First-principles data

formula	space group	method	largest longitudinal e [C/m²]	largest longitudinal d [pC/N]	largest shear d [pC/N]	size of hydrostatic d [pC/N]	largest longitudinal g [mV m/N]	largest thickness coupling k2 [%]
monoclinic SrAg2GeSe2S2	C2	r²SCAN	0.56	17.9	37.0	6.8	112	3.0
wurtzite MgS	-	r²SCAN	0.62	12.6	16.2	1.3	180	6.9
tetragonal AgAlSiTe4	I-4	r2SCAN+rVV10 and r2SCAN	0.07	1.4	2.8	0.0	15.3	0.1
hexagonal Na6MnSe4	P63mc	r2SCAN+rVV10 and HSE06	0.37	13.6	16.6	3.1	168	4.2
monoclinic Pb3Zr2TiO9	Cm	r²SCAN	4.97	92.2	221	16.1	98.9	28.8
InGaTeSe	P3m1	r2SCAN+rVV10 and r2SCAN	0.35	9.4	20.2	0.5	87.8	1.6
LiZnPS4	I-4	r²SCAN	0.10	3.2	14.7	0.0	49.0	0.2
rhombohedral InAlAs2	R3m	r2SCAN+rVV10 and r2SCAN	0.06	0.7	1.4	0.1	6.4	0.0
trigonal SrGe4O9	P321	r²SCAN	0.01	0.0	2.1	0.0	0.1	0.0
BaSrMgTeO6	F-43m	r²SCAN	0.35	1.7	3.0	0.0	11.3	0.3
rhombohedral CdS	R3m	r2SCAN+rVV10 and r2SCAN	0.46	10.0	15.9	0.2	115	2.8
tetragonal CaMn(SeO4)2	I-4m2	r2SCAN+U and HSE06	0.34	4.2	10.4	0.0	44.8	0.9
tetragonal Ag2HgI4	-	r2SCAN+rVV10 and r2SCAN	0.37	23.8	44.7	0.0	260	5.5
BaCoRhO6	P1	r2SCAN+U and HSE06	0.21	2.5	7.9	1.2	13.4	0.2